transition-state theory on rev-vdW-DF2//r2SCAN+rVV10 (no better than guessing on published processes) predicts that the initial uptake of bis(acetylacetonato)dicarbonylruthenium with no inhibitor on bare Cu(111) versus methylated amorphous SiO2 (a model of SiOCH), with 2.8 Si-CH3 and 1.4 OH per nm² (precursor at 10 Pa) (remark: this method missed its lab check on sticking probabilities; first steps on ideal surfaces, not a film's selectivity; one patch of a glass that a learned potential made; the limits are for a further step that takes 1 s or no time; the slab may have a lower form; this approach missed its lab check on selectivity; uptake on Cu(111) may be too high) has a lower limit of log10 of the uptake rate on Cu(111) over that on SiOCH (150 °C) of 9.2, a lower limit of log10 of the uptake rate on Cu(111) over that on SiOCH (250 °C) of 5.4, a lower limit of log10 of the uptake rate on Cu(111) over that on SiOCH (350 °C) of 2.7, a upper limit of log10 of the uptake rate on Cu(111) over that on SiOCH (150 °C) of 12.4, a upper limit of log10 of the uptake rate on Cu(111) over that on SiOCH (250 °C) of 11.4 and a upper limit of log10 of the uptake rate on Cu(111) over that on SiOCH (350 °C) of 10.6.